formula	system	theory	remark	transition-state energy (relative to the separated reactants) [eV]	activation barrier (from the adsorbed state) [eV]
bare copper(111)	reaction [CH3O3S]* + Ru(tmm)(CO)3 → [CH3O3S]Ru(tmm)(CO)2* + CO (Ru(tmm)(CO)3 = tricarbonyl(trimethylenemethane)ruthenium) at a full inhibitor layer of methanesulfonic acid (bound by MeSO3H → CH3SO3* + ½ H2; 5.4 per nm²), surface cell area 1.48 nm²	r2SCAN+rVV10	not checked against measurements; an unconfirmed saddle; the reference layer relaxed to a lower form	1.48	1.98
bare Ru(0001)	reaction [C4H9S]* + Hf(NMe2)4 → NMe2* + [C4H9S]Hf(NMe2)3 (Hf(NMe2)4 = tetrakis(dimethylamido)hafnium) at a full inhibitor layer of butanethiol (bound by BuSH → C4H9S* + ½ H2; 5.7 per nm²), 1.57 nm² cell	optB88-vdW//r2SCAN+rVV10	not checked against measurements; a surface atom is drawn up, over an unknown barrier; an inhibitor lifts off the surface, over an unknown barrier; from a constrained structure, not a true saddle	4.42	5.18